DFT results

r2SCAN+D3(BJ)-ATM gives CdHgC4N4Se2S2 (C2, monoclinic) (remark: doubtful: it includes the strain energy of another functional's geometry) an E_mix (ref. CdHgC4N4Se4 and CdHgC4N4S4, both I-4) of 0.451 meV/atom.